Simulation summary

trigonal K2RhC6Sb2 (#164) by phonons alone in r²SCAN, at 300 K → mean free path of electrons at 300 K in r2SCAN 14.7 nm
orthorhombic ZnIBr (#59) by r²SCAN+D4 → mean electron effective mass 0.29 m_e
hexagonal Ti2SiC (#194) by DFT (r2SCAN) → net magnetic moment 0.00 μB/atom
tetragonal SrCu2O2 (#141) by r²SCAN, averaged at 300 K → mean hole mass 1.85 mₑ
cubic RuPd3Al4 (#229) by a learned potential, at 300 K with vibrations, on a structure that the potential relaxed and DFT didn't → volume at 300 K with vibrations by a learned potential 13.85 Å³ per atom
LaNi2Rh2Sn (Cmmm) by DFT (r2SCAN) → formation energy -0.49 eV/atom
6H-PbI2 (P3m1) by r²SCAN, of the electrons alone → birefringence 0.313, refractive index 2.371; vs expt.: PbI2 (P-3m1): refractive index 2.7
CrSbS3 (Pnma) by DFT (r2SCAN) → mean electron effective mass 1.21 m_e